Computed values

1. ordered Ge$_{0.25}$Sn$_{0.25}$Si$_{0.5}$O$_{2}$ (space group Pmmm): SevenNet-0 (machine-learned potential) modulus of rigidity (Hill average) 125.0 GPa, modulus of elasticity (Hill average) 318.6 GPa, highest Γ-point phonon frequency of the simulation cell 904.1 cm⁻¹, formation energy referenced to the Pmmm phases of GeSi$_{3}$O$_{8}$ and GeSn$_{3}$O$_{8}$ 122.0 meV atom⁻¹
2. MoCoAl$_{10}$ (space group R$\bar{3}$): MACE-MPA-0 (machine-learned potential) modulus of rigidity (Hill average) 49.94 GPa, modulus of elasticity (Hill average) 131.5 GPa, C$_{11}$ 178.7 GPa, C$_{12}$ 80.53 GPa, C$_{13}$ 87.29 GPa, C$_{33}$ 210.4 GPa
3. Fe$_{3}$Co$_{3}$PdPt$_{2}$Ni$_{3}$ (space group Pm): EAM (force field) modulus of rigidity (Hill average) 49.34 GPa, modulus of elasticity (Hill average) 135.2 GPa, highest Γ-point phonon frequency of the simulation cell 292.4 cm⁻¹, Poisson's ratio (Voigt–Reuss–Hill average) 0.370, longitudinal sound velocity v$_{l}$ (polycrystalline) 4.497 km s⁻¹, aggregate shear-wave velocity V$_{S}$ 2.040 km s⁻¹
4. ThCu$_{2}$ (space group P6/mmm): MACE-MPA-0 (machine-learned potential) modulus of rigidity (Hill average) 31.59 GPa, modulus of elasticity (Hill average) 85.84 GPa, C$_{11}$ 149.6 GPa, C$_{12}$ 84.72 GPa, C$_{13}$ 78.57 GPa, C$_{33}$ 131.7 GPa
5. ordered Mg$_{0.5}$Zn$_{0.5}$Se (space group R3m): MACE-MPA-0+D3(BJ) (machine-learned potential) modulus of rigidity (Hill average) 20.39 GPa, modulus of elasticity (Hill average) 54.60 GPa, C$_{11}$ 90.77 GPa, C$_{12}$ 43.21 GPa, C$_{13}$ 35.41 GPa, C$_{33}$ 97.96 GPa
6. ordered RuTe$_{0.5}$Se$_{1.5}$ (space group P2$_{1}$): DFT (PBEsol) modulus of rigidity (Hill average) 94.31 GPa, modulus of elasticity (Hill average) 233.9 GPa, highest Γ-point phonon frequency of the simulation cell 280.2 cm⁻¹, formation energy referenced to the Pa$\bar{3}$ phases of RuTe$_{2}$ and RuSe$_{2}$ 31.61 meV atom⁻¹, Poisson's ratio (Voigt–Reuss–Hill average) 0.240, longitudinal sound velocity v$_{l}$ (polycrystalline) 5.685 km s⁻¹
7. Fe$_{5}$Rh$_{4}$Co (space group P4/m): MACE-MPA-0 (machine-learned potential) modulus of rigidity (Hill average) 71.40 GPa, modulus of elasticity (Hill average) 191.7 GPa, C$_{11}$ 304.3 GPa, C$_{12}$ 130.5 GPa, C$_{13}$ 177.2 GPa, C$_{33}$ 249.5 GPa
8. ordered Ge$_{0.5}$SnSi$_{1.5}$N$_{4}$ (space group Pm): r2SCAN meta-GGA modulus of rigidity (Hill average) 70.73 GPa, modulus of elasticity (Hill average) 188.2 GPa, highest Γ-point phonon frequency of the simulation cell 1014 cm⁻¹, Poisson's ratio (Voigt–Reuss–Hill average) 0.331, theoretical Vickers hardness (H$_{v}$, empirical model) 10.68 GPa, longitudinal sound velocity v$_{l}$ (polycrystalline) 7.653 km s⁻¹